Calculated properties

At the PBE0@PBE level, Li2NbSbO6 in R3 shows a calculated smallest direct gap of 5.447 eV. At the PBE level, Sn3Se2Te in P-3m1, trigonal shows an energy of formation of -0.39 eV per atom.